We ran DD-RSH-CAM on substitutional C on the N site in aluminium nitride (AlN) and found that its d_min(C–Al), q = +1 is 1.98 Å, its C off-site displacement, q = +1 is 0.09 Å, its d_min(C–Al), q = 0 is 1.94 Å and its C off-site displacement, q = 0 is 0.08 Å.